crystal  space group  case  method  result
(101)-oriented orthorhombic tin difluoride surface  -  terminated by Sn over F  r2SCAN meta-GGA  displacement of surface tin atoms away from the middle of the slab -0.20 Å
(101)-oriented W5Ge3 surface  I4/mcm  terminated by W over Ge  r2SCAN meta-GGA  displacement of surface tungsten atoms away from the middle of the slab -0.54 Å